DFT results

Compound  Space group  Case  Method  Remark  Defect formation enthalpy ΔH_f [eV]
Al7P4As3  Cm  neutral Al vacancy (site 4 of 7), 42-atom simulation cell, with respect to the elemental phases  optB86b-vdW  doubtful: it includes the strain energy of another functional's geometry  5.22
CsTe4  P21/c  neutral Te interstitial, supercell size: 40 atoms, chemical potential limit: Cs-rich  HSE06  doubtful: it includes the strain energy of another functional's geometry  1.51
Sr2AgCu3P4  P-4m2  neutral Cu vacancy (4-fold site), 30-atom cell, from the pure elements  LDA  doubtful: it includes the strain energy of another functional's geometry  0.80
CsRbAg2HfSe4  P2  neutral Hf vacancy, 36-atom simulation cell, with respect to the elemental phases  r2SCAN  -  7.05